First-principles data

formula	case	method	remark	oxygen-17 quadrupolar coupling C_Q [MHz]
amorphous form of InGaZnO4	O atom (bonded to 1 Ga and 3 Zn; to 1 Ga and 2 Zn without the defect; 3.81 Å from the defect) at an O vacancy (charge 0; the missing O was bonded to 1 In, 1 Ga and 2 Zn; nearest metals Ga at 1.7 Å, Zn at 1.8 Å, Zn at 2.3 Å, In at 2.4 Å and Zn at 3.2 Å)	HSE06 on r2SCAN geometries	such values missed their lab check; a learned potential made the glass	-2.74